Simulation summary

Within DFT (LDA), PtNi2Sc3 [P-3m1, trigonal] is found to have a theoretical energy band gap of 0.00 eV.
ordered CdS0.25Se0.25Te0.5 [R3m, rhombohedral] (-0.5% biaxial strain in the (0001) plane) was studied in DSH+SOC, where its theoretical lowest direct band-gap energy E_dir equals 0.878 eV.
Within DFT (PBEsol), ordered TiPtGe0.25Si0.75 [I-42m, tetragonal] is found to have a hole conductivity effective mass (directional harmonic mean) of 0.729 mₑ, a Voigt–Reuss–Hill shear modulus of 71.31 GPa, an aggregate Young's modulus Y (VRH) of 188.5 GPa, an elastic modulus C11 of 239.8 GPa and an elastic modulus C12 of 144.6 GPa.
Within DFT (r2SCAN), HgMg2O3 [P42/mmc, tetragonal] (remark: doubtful) is found to have a hole conductivity effective mass (directional harmonic mean) of 1.072 mₑ.